Simulation summary

formula, space group, system, method, remark, net spin moment [μ_B/atom], experimental value
ScTiTa2O8, P2, -, DFT (r2SCAN), -, 0.08, -
RbCuInF₆, #149, -, DFT-LDA, -, 0.11, -
Mn₃FeB₃C, #6, "(001)-plane biaxial strain: +2.4%, cell clamped out of plane", TASK, -, 1.26, -
Ag₂UF₆, #189, -, HISS, -, 0.22, -
CrMn₂I₆, #12, "(001) biaxial strain, ε = -0.5%", hybrid DFT (HSE06), -, 1.56, -
Mn3Co2Pt3Ni4, P2/m, +1.12% shear strain between [100] and [010], DFT (PBEsol), -, 1.27, -
TaCrIr₆, #123, -, DFT (r2SCAN), -, 0.20, -
Hf3FeIr2, P4/mmm, -2.4% biaxial strain in the (001) plane, DFT-LDA, doubtful, 0.10, -
CoGaGe, #129, "(001) biaxial strain, ε = +1.2%", DFT-LDA, doubtful: the smearing may have much effect on the result, 0.00, -
TaMoCo4Al2, P4/mmm, -, r2SCAN+SOC, -, 0.62, -
Fe₂Ni₉Pb, #123, -, rVV10, -, 0.87, -
MnB₄, #58, "(100)-plane biaxial strain: +3%, cell clamped out of plane", AM05, -, 0.11, -
1T-VSe₂, #164, at a pressure of 0.5 GPa, r2SCAN+D3(BJ)+SOC, -, 0.36, -
VOBr₂, #71, alternating spin-up and spin-down (001) planes, HSE06+D3(BJ), -, 0.00, -
CaMnO2, P4/mmm, on the lattice of CaFeO2, TPSS, -, 0.83, -
CoPd₂, #139, -, DFT (r2SCAN), -, 0.90, -
CrPt₆Sb, #123, -, optPBE-vdW, -, 0.44, -
Heusler NbCo₂Al, #225, -, hybrid DFT (HSE06), -, 0.51, saturation moment per atom = 0.338 μB (L2_1)
Co₄AlB, #97, parallel spin alignment, PBEsol+SOC, -, 0.61, -
half-Heusler ErNiSb, F-43m, -, HSEsol, -, 1.00, -
FePt₃, #139, -, hybrid DFT (HSE06), -, 1.18, "FePt3 (disordered fcc, Fm-3m): saturation moment per atom = 1 μB (disordered by cold working, low temperature)"
TaFeRh₆, #123, -, DFT-LDA, -, 0.44, -
MnFeCoNi, #160, "(0001) biaxial strain, ε = +3%", DFT (PBEsol), -, 0.92, "unstrained MnFeCoNi (fcc, Fm-3m): saturation moment per atom = 0.19 μB (as-cast, not at 0 K)"
ReRh₅Ni₂, #139, at a pressure of 4 GPa, DFT (r2SCAN), -, 0.21, -